Calculated properties

Compound, Case, Method, Remark, "150 °C rate constant for desorption as the intact molecule, as log10(k/s⁻¹)", "250 °C rate constant for desorption as the intact molecule, as log10(k/s⁻¹)", "350 °C rate constant for desorption as the intact molecule, as log10(k/s⁻¹)", "450 °C rate constant for desorption as the intact molecule, as log10(k/s⁻¹)"
amorphous HfO2 slab with a surface OH density of 6.7 nm⁻² after a single ligand exchange between (NtBu)2(NMe2)2Mo and O-H* giving O-Mo(NtBu)2(NMe2)* and Me2NH, "H2 adsorbed, 2.39 nm² cell", transition-state theory on rev-vdW-DF2//r²SCAN+rVV10, not checked against measurements; one patch of a glass that a learned potential made; the reference surface relaxed to a lower form, 12.9, 12.9, 12.8, 12.8